tetragonal CuMgBa<sub>4</sub>Ge<sub>4</sub>O<sub>14</sub> in P-4 by vdW-DF2 → net magnetic moment μ 0.04 Bohr magnetons per atom
orthorhombic Ti<sub>2</sub>PbO<sub>5</sub> in Pmmn, (100) facet, d<sub>slab</sub> = 5.6 Å by DFT-PBEsol → calculated bandgap 2.59 eV
tetragonal CuRuSr<sub>2</sub>O<sub>6</sub> in I4/m, (100) facet, d<sub>slab</sub> = 5.2 Å by DFT-PBEsol (remark: doubtful) → WF 4.58 eV
In2GaAl3Sb6 in Pmm2 by DFT (r2SCAN) → lattice parameter a 4.448 Å, lattice parameter b 13.35 Å, unit cell dimension c 6.293 Å
InGaSb2 in Pmc21 by DFT-PBEsol → average volume per atom 31.5 Å³/atom
tetragonal In<sub>5</sub>PtZr in P4/mmm by DFT-PBEsol → DOS near E<sub>F</sub> (about ±0.4 eV) 0.460 states/eV per atom
tetragonal In<sub>4</sub>CuAg<sub>3</sub>Te<sub>8</sub> in P-4 by DFT (r2SCAN) → lattice parameter a 6.435 Å, unit cell dimension c 12.79 Å
orthorhombic Zn<sub>3</sub>STe<sub>2</sub> in Imm2, (010) facet, d<sub>slab</sub> = 12.4 Å by DFT-PBEsol → electron affinity χ 3.73 eV
orthorhombic Rh<sub>6</sub>MnCr<sub>5</sub> in Cmmm, (010) facet, d<sub>slab</sub> = 11.3 Å by DFT-PBEsol (remark: not the ground state; doubtful) → DOS near E<sub>F</sub> (about ±0.2 eV) 1.278 states/eV per atom, spin polarization near E<sub>F</sub> 14.04 %, maximum local spin moment 2.943 μB
Sc6Au5Ag in Cmmm, (010) surface, 14.3 Å film by DFT (r2SCAN) → WF 3.69 eV
cubic IrSrSi in P2<sub>1</sub>3, point defect As<sub>Si</sub>, site fraction 1/8 by DFT (LDA) (remark: doubtful: it includes the strain energy of another functional's geometry) → substitutional energy -0.28 eV
orthorhombic ordered In<sub>0.5</sub>Al<sub>0.5</sub>N in Pna2<sub>1</sub>, (100) facet, d<sub>slab</sub> = 8.6 Å by TASK → electron affinity χ 3.13 eV
hexagonal MoCoP<sub>2</sub> in P6<sub>3</sub>/mmc, (11-20) facet, d<sub>slab</sub> = 8.2 Å by N12 → DOS near E<sub>F</sub> (about ±0.2 eV) 0.756 states/eV per atom
half-Heusler PbPtHf in F-43m, (110) facet, d<sub>slab</sub> = 9.1 Å by DFT (r2SCAN) → WF 4.16 eV
ScTiNi in Pnma, (001) surface, 11.0 Å film by vdW-DF2 → calculated bandgap 0.00 eV
chalcopyrite ZnGeP<sub>2</sub> in I-42d, point defect Ir<sub>Ge</sub>, site fraction 1/8 by r²SCAN+D3(BJ)-ATM (remark: doubtful) → M<sub>tot</sub> per cell 0.961 μB, maximum local spin moment 0.258 μB
MgNbOsGa in F-43m, Sc substituting for Mg, 1 in 8 by r²SCAN+rVV10 (remark: doubtful: the moment doesn't fit the electron count, so bands are partly filled on this k-mesh) → M<sub>tot</sub> per cell 0.693 μB, maximum local spin moment 0.211 μB
K4AgAuP2 in C2/m, neutral P vacancy, 32-atom cell, from the pure elements by optB86b-vdW (remark: doubtful: it includes the strain energy of another functional's geometry) → ΔE<sub>f</sub> 2.85 eV
hexagonal MnMg<sub>15</sub> in P-6m2 by rMS-RPBEl → DOS near E<sub>F</sub> (about ±0.4 eV) 0.399 states/eV per atom, spin polarization near E<sub>F</sub> -19.10 %, maximum local spin moment 4.024 μB
C11b AlCr<sub>2</sub>, point defect Zn<sub>Al</sub>, site fraction 1/9 by hybrid DFT (HSE06) → substitutional energy 1.04 eV
Sn<sub>3</sub>TeSe<sub>8</sub>, point defect Bi<sub>Se</sub> (next to 3 Sn) in a sheet, site fraction 1/24 by DFT (r2SCAN) (remark: doubtful) → WF 5.85 eV
tetragonal NiIr<sub>2</sub>O<sub>6</sub> in P4<sub>2</sub>/mnm, (001) facet, d<sub>slab</sub> = 4.6 Å by hybrid DFT (HSE06) → maximum local spin moment 1.571 μB
orthorhombic Ni<sub>3</sub>RhSi<sub>2</sub> in Pmc2<sub>1</sub> by DFT (LDA) (remark: doubtful: it includes the strain energy of another functional's geometry) → E<sub>f</sub> -0.69 eV per atom
orthorhombic AlKSTe in I2<sub>1</sub>2<sub>1</sub>2<sub>1</sub> by PBEsol+D3(BJ) (remark: doubtful: it relaxed to a cell whose proportions differ from the given one's by over 8%) → average volume per atom 28.6 Å³/atom